Calculated properties

When the reaction HfCp2Cl2 → Hf(C5H5)Cl2* + C5H5* (with further changes of bonds; HfCp2Cl2 = dichlorobis(cyclopentadienyl)hafnium) on bare C54-TiSi2(001) (1.57 nm² cell) is calculated with r²SCAN+rVV10 (remark: other bonds change too; the saddle may be that of another motion; the slab has a lower form), the Hf-C distance at the transition state (a bond that the reaction breaks, shortest of 5) is 2.80 Å, the Hf-C distance at the transition state (a bond that the reaction breaks, longest of 5) is 4.76 Å, the lower bound on the transition state's imaginary frequency is 43 cm-1 and the zero-point correction to the transition-state energy (relative to the separated reactants) is -0.07 eV.